Simulation summary

HSE06 ΔSCF on r2SCAN+rVV10 geometries gives a C atom (in CF2; bonded to 2 F, and to F and Si of the surface) of reacted CF2 (turned into CF3 (with F from the slab, on Si)) on fluorine-terminated (101) surface of α-cristobalite SiO2 with 4.9 F atoms/nm² (coverage 0.61 per nm²) (remark: its lab check passed, but had no case like this; other products may be lower) a C 1s core-level binding energy (CLBE, from the surface's pre-adsorption vacuum level, aligned to one measured peak) of 297.84 eV.